With BEEF-vdW, we obtain for RbHSe in P2_1/m a bulk modulus B0 of 10 GPa. Calculations on CrRePt6 in P4/mmm with PET-OMat-S (machine-learned potential) yield a bulk modulus B0 of 206 GPa. With MACE-MPA-0 (machine-learned potential), we obtain for Hf2MoMn3 in R-3m a bulk modulus B0 of 181 GPa. With PBEsol, we obtain for Mn5Co6Ga in Cmmm a bulk modulus B0 of 228 GPa. Calculations on Cu2HgSiS2Se2 in Fmm2 with PET-OMat-S+D3(BJ) (machine-learned potential) yield a bulk modulus B0 of 73 GPa. Calculations on InB7P6As2 in P3m1 with MACE-MPA-0 (machine-learned potential) yield a bulk modulus B0 of 76 GPa. Calculations on Lu2ZnGe2 in Immm (constrained to the Lu2ZnSi2 lattice) with PBEsol yield a bulk modulus B0 of 113 GPa. Calculations on CoPt2Ni5 in I4/mmm with EAM (force field) yield a bulk modulus B0 of 183 GPa. Calculations on CsBaHgBi in F-43m with PBEsol yield a bulk modulus B0 of 22 GPa. Calculations on Sr2PdAl in R3m with PET-OMat-S (machine-learned potential) yield a bulk modulus B0 of 37 GPa. Calculations on CeAs5 in P2_1/m with PET-OMat-S (machine-learned potential) yield a bulk modulus B0 of 45 GPa. Calculations on NaNi2AlSe4 in I-42m with PET-OMat-S (machine-learned potential) yield a bulk modulus B0 of 50 GPa.